Computed values

- pyrochlore gadolinium hafnate: r2SCAN, with HSE06's ε∞ highest vibration at Γ, with the longitudinal shift 790 cm⁻¹, width of negative permittivity between 770 and 1250 cm⁻¹ 0 cm⁻¹
- TbCu2In (Fm-3m): r²SCAN (remark: 4f moments left out) net moment 0.00 μB/atom
- pyrochlore erbium stannate: r²SCAN energy of formation -2.86 eV/atom
- HgZnSe₂ (mercury zinc selenide) (I4̄2d, tetragonal): r2SCAN+rVV10 shear modulus 20 GPa, Young's modulus 54 GPa
- Hf-Mo-Ir compound Hf₄MoIr₃ (I4/mmm, tetragonal): r²SCAN net moment 0.00 μB/atom
- GaHf₃N₂ (gallium hafnium nitride) (P6₃/mmc, hexagonal): r²SCAN energy of formation -1.43 eV/atom
- lithium aluminum telluride (I4̄2d, tetragonal): HSEsol theoretical band gap 2.96 eV
- chromium trifluoride (R3̄c, rhombohedral): r2SCAN+U volume 11.6 Å³/atom